We ran PET-MAD-S 1.6 (machine-learned potential) on Bi₄Mg₂CaSrCs₄ (No. 121) and found that its transverse wave speed cT in a polycrystalline solid is 1.438 km/s and its Debye temperature derived from elastic moduli is 134.9 K.

We ran r2SCAN+D3(BJ)-ATM on a neutral Mg vacancy (next to 1 S and 3 Te) in Mg2Cd3S4Te (R3m) (40-atom cell) (remark: doubtful) and found that its theoretical largest energy gap near the Fermi level is 0.996 eV.

We ran optB88-vdW on a neutral Ca-on-Al antisite (next to 10 Al) in CaRhAl11 (P-1) (26-atom cell) and found that its D(E) averaged from about 0.4 eV below to about 0.4 eV above EF is 0.391 states/eV per atom.

We ran PET-OMat-S (machine-learned potential) on the neutral point defect V_S (next to 1 Cu and 3 Mn) in Mn₅CuS₈ (No. 216) (28-atom cell, from the pure elements) and found that its E_f is 2.07 eV.

When the neutral point defect V_Ir in Ga₄IrRu₂Sr (No. 166) (32-atom cell, from the pure elements) is calculated with HSE (remark: doubtful: it includes the strain energy of another functional's geometry), the E_f is 1.13 eV.

We ran r²SCAN on a neutral Al vacancy (site 2 of 6) in TaNb3Al12 (P2/m) (32-atom cell) and found that its D(E) averaged from about 0.4 eV below to about 0.4 eV above EF is 0.349 states/eV per atom.

We ran DFT-LDA on a (111) surface slab of Ru₃V (about 9 Å thick, with Ir for the outermost Ru) (remark: doubtful) and found that its D(E) averaged from about 0.2 eV below to about 0.2 eV above EF is 1.080 states/eV per atom.

When an isolated sheet of CoO₈Cl₂ (No. 148) (1 layer) is calculated with DFT-LDA, the magnetic moment per atom is 0.27 μB per atom.

When the (100) surface of InZnZr₂ (No. 139) (8.7 Å film) is calculated with DFT-LDA, the D(E) averaged from about 0.2 eV below to about 0.2 eV above EF is 0.951 states/eV per atom.

We ran r2SCAN+rVV10 on the (100) surface of CuRh₃Mg₄ (No. 139) (8.7 Å film) and found that its work function Φ is 4.20 eV.

We ran r²SCAN on CsClF₆ (No. 148) and found that its theoretical electronic band gap is 3.63 eV.

We ran GGA-PBEsol on the neutral point defect V_Sn (13-fold site) in Sn₅Ag (No. 69) (24-atom cell) and found that its average outward movement of the atoms coordinating the defect site is -0.060 Å and its maximum atomic displacement in the host lattice is 0.270 Å.